{"formula": "O interstitial in amorphous Ga-Zn-O (Ga:Zn = 1:5)", "case": "site where the 0 charge state forms a peroxide anion, one O coordinated to three Zn at 2.02, 2.03 and 2.10 Å, the other to two Zn at 1.96 and 2.16 Å", "xc": "r2SCAN meta-GGA", "remark": "a learned potential made the glass; not checked against measurements, and a related check on crystals missed; one site in one model; a lower form exists; includes a lasting rearrangement of the glass", "transition level above valence band (0/-2) [eV]": 0.36}
{"formula": "InMe3 adsorbed on bare Si(111), with adatoms and rest atoms (2×2)", "case": "undissociated, 0.65 molecules/nm²", "xc": "RPBE-D3//r²SCAN+rVV10", "remark": "the same calculation in r2SCAN+rVV10 missed its lab check; at best metastable, as a reacted form is lower in r2SCAN+rVV10", "adsorption energy (negative if bound) [eV]": -0.84}
{"formula": "R3m-phase InGaZnO4 doped on the In site at Re/(Re + In) = 11.1 at.% (1.4×10²¹ Re atoms/cm³)", "case": "crystal with Ga and Zn segregated by layer, superlattice of neutral dopant atoms, dopant-free r2SCAN cell parameters", "xc": "r2SCAN meta-GGA", "remark": "not checked against measurements", "mean linear lattice strain if the cell were freed [%]": 0.077, "lattice strain along c if the cell were freed [%]": 0.103, "lattice strain perpendicular to c if the cell were freed [%]": 0.064, "linear lattice strain per dopant density [Å³]": 0.57, "theoretical change in the band gap from the dopants' lattice strain alone [eV]": -0.010}
{"formula": "molybdenum(IV) sulfide", "case": "recoil event initiated on the molybdenum sublattice, 2H polytype, 6-fold S-coordinated, 150-atom supercell at 0 K, r2SCAN+rVV10 lattice constants, recoil along [1 -0.71 -0.29 -0.73], 24° from the nearest bond direction, impact parameter 1.0 Å to the S atom 2.2 Å ahead, single trajectory at a 20.6 eV recoil", "xc": "r²SCAN molecular dynamics", "potential energy over the perfect crystal's (at 70.85 fs) [eV]": 14.48, "potential energy over the perfect crystal's (at 100.66 fs) [eV]": 14.56, "potential energy over the perfect crystal's (at 155.01 fs) [eV]": 16.77, "potential energy over the perfect crystal's (at 227.6 fs) [eV]": 16.19, "potential energy over the perfect crystal's (at 341 fs) [eV]": 13.34, "potential energy over the perfect crystal's (at 509.85 fs) [eV]": 13.29}
{"formula": "polar orthorhombic (Pca21) HfO2 with Sc on 6.25% of the cation sites and compensating vacancies on 1.56% of the O sites", "case": "clamped to the polar phase's (111) plane at +2% biaxial strain, in its own lowest orientation, one quasi-random Hf30Sc2O63 cell", "xc": "r2SCAN meta-GGA", "remark": "not checked against measurements", "shortest edge of the pseudocubic cell [Å]": 5.068, "middle edge of the pseudocubic cell [Å]": 5.107, "longest edge of the pseudocubic cell [Å]": 5.286}
{"formula": "F on Sb's site in free-standing monolayer antimonene (buckled honeycomb)", "xc": "r²SCAN+rVV10", "remark": "the same atoms are lower as another defect; such values missed their lab check", "transition level above valence band (0/-1) [eV]": 1.33, "transition level below conduction band (0/-1) [eV]": 0.17, "transition level relative to the vacuum level (0/-1) [eV]": -3.74}
{"formula": "Pd(111) with 1.0 Br per nm² on its terrace", "case": "etch step *Pd + *Br → PdBr(g) (the Pd is an adatom, and takes Br from the terrace), 1.05 nm² cell", "xc": "rev-vdW-DF2//r²SCAN+rVV10", "remark": "not checked against measurements; its electronic state is in doubt", "reaction energy (to the adsorbed products, before desorption) [eV]": 0.02}
{"formula": "baddeleyite-type hafnium dioxide", "case": "W(Hf)-V(O) complex, charge +1, spin 1/2, on the O site with 4 Hf at a mean 2.20 Å, about C1 symmetry, nucleus: Hf with 7 O at 2.04 to 2.23 Å, 3.38 Å from the atom with the most spin", "xc": "r²SCAN on HSE06 geometries", "remark": "hardly checked against measurements for such a metal; the isotropic part lacks core polarization", "isotropic ¹⁷⁷Hf hyperfine coupling a [MHz]": 23.3, "axial ¹⁷⁷Hf hyperfine coupling b (A∥ = a + 2b) [MHz]": 0.51}
{"formula": "interstitial nitrogen in the subsurface region of stepped Rh(211)", "case": "N coverage 5.6 atoms/nm² (4 per cell), most weakly bound atom at its most stable subsurface site within 2.15 Å of the surface, the rest staying adsorbed", "xc": "rev-vdW-DF2", "remark": "this method missed its lab check on pure metals; reference state: metastable, as a structure with two adatoms bonded lies lower", "energy relative to N on the surface [eV]": 0.81}
{"formula": "4H-carborundum", "case": "As(Si)-Cl(C) complex, 4H polytype, charge +1, spin 1/2, on the hexagonal site of C and the hexagonal site of Si, about Cs symmetry, nucleus: C with 4 Si at 1.83 to 1.90 Å, 1.83 Å from the atom with the most spin", "xc": "PBEsol on HSE06 geometries", "isotropic ¹³C hyperfine coupling a [MHz]": 25.2, "axial ¹³C hyperfine coupling b (A∥ = a + 2b) [MHz]": 1.18, "net spin on the atom (in its Voronoi cell) [electrons]": 0.026}
{"formula": "beta-trisilicon tetranitride", "case": "B(Si)-Si(N) complex, N site in a shell of 3 Si, mean radius 1.73 Å, charge states +1 and 0 with net moments of 1 μB and 0 μB respectively", "xc": "r2SCAN meta-GGA", "remark": "the same atoms are lower as another defect; such values missed their lab check", "relaxation energy (charge +1, from the geometry of charge 0) [eV]": 0.86, "Huang Rhys factor (charge +1, from the geometry of charge 0)": 11, "effective phonon energy (charge +1, along the +1/0 configuration coordinate) [meV]": 67, "relaxation energy (charge 0, from the geometry of charge +1) [eV]": 1.02, "Huang Rhys factor (charge 0, from the geometry of charge +1)": 11, "effective phonon energy (charge 0, along the +1/0 configuration coordinate) [meV]": 84}
{"formula": "Si0.5Ge0.5(100)-(2×1), with one Cl on each dimer atom", "case": "one impact of a neutral 50 eV Ar atom, incident along the normal, aimed at a point 0.1 Å from the highest atom, which is Cl, on a line that passes 0.10 Å from Cl 2.0 Å above the top and 0.75 Å from Ge at the top, slab at 0 K, at the moment of the greatest force on the projectile", "xc": "r²SCAN molecular dynamics", "remark": "the slab is thin for this impact; one trajectory, not a mean", "depth of the projectile (below the host's highest atom, negative above it) [Å]": -3.14}